{"compound": "PdNiAu2", "space_group": "P4/mmm", "system": "(110) facet, 8.3 Å thin film", "method": "RPBE", "magnetic moment [μ_B/atom]": 0.20}
{"compound": "CsCl-type cobalt monosilicide", "space_group": "Pm-3m", "system": "(110) facet, 9.7 Å thin film", "method": "GGA-PBEsol", "magnetic moment [μ_B/atom]": 0.18}
{"compound": "TiCrO4", "space_group": "Cmmm", "system": "(100) facet, 9.6 Å thin film", "method": "optB88-vdW", "magnetic moment [μ_B/atom]": 0.33}
{"compound": "VOTe", "space_group": "Cmmm", "method": "GGA-PBE", "magnetic moment [μ_B/atom]": 0.47}